Sr at the Hf position (SrHf) in m-hafnium oxide (charge state -1, total spin 1/2, approximate point group C1) was studied in DD-PBE0 on HSE06 geometries (remark: this charge is never the stable one), where its integrated spin density summed over all Hf sites equals -0.03 electrons, its integrated spin density summed over all O sites equals 1.01 electrons and its integrated spin density summed over all Sr sites equals 0.02 electrons.